First-principles data

crystal	space group	method	spin moment of Cr [μB]	spin moment of C [μB]
Cr2AlC MAX phase	P63/mmc	HSEsol	1.81	0.18